Computed values

With r2SCAN with HSE06 band edges, we obtain for Zr3W on amorphous SiO2 (remark: a learned potential made the glass; doubtful) a hole Schottky barrier of 5.65 eV.
With r2SCAN+rVV10, we obtain for the tetragonal CuAlS2(110)/tetragonal InGaSb2(100) [zincblende (110)] interface an interfacial work of separation of 0.32 J/m^2, a shortest interatomic distance across the interface of 2.63 Å and an interface dipole potential of 0.73 eV.
With r2SCAN+rVV10, we obtain for the cubic PtSn2(111)/rhombohedral SmSI(0001) interface a shortest interatomic distance across the interface of 3.93 Å and an interface dipole potential of 0.22 eV.
With r2SCAN+rVV10, we obtain for the cubic LaMg3(111)/monoclinic Lu2SiO5(11-1) interface a shortest interatomic distance across the interface of 2.30 Å and an interface dipole potential of 0.71 eV.
With r2SCAN+rVV10 with HSE06 band edges, we obtain for ZrSSe on In2Se3-up (remark: this method failed a lab check: barrier for holes) a VBO (In2Se3-up − ZrSSe) of -0.563 eV.
With HSE06+SOC, we obtain for Al0.9375Ga0.0625As0.5625P0.4375/Ge on Ge(110) (remark: this method failed a lab check: barrier for electrons) a CBO (Ge − Al0.9375Ga0.0625As0.5625P0.4375) of 0.088 eV.
Calculations on the cubic TaN(100)/tetragonal BaTiO3(100) interface with r2SCAN+rVV10 yield a shortest interatomic distance across the interface of 2.04 Å and an interface dipole potential of -1.27 eV.
Calculations on a CuTe/AlN(0001) Schottky contact with r2SCAN with HSE06 band edges (remark: this method failed its lab check) yield an electron Schottky barrier of 1.69 eV and a hole Schottky barrier of 3.92 eV.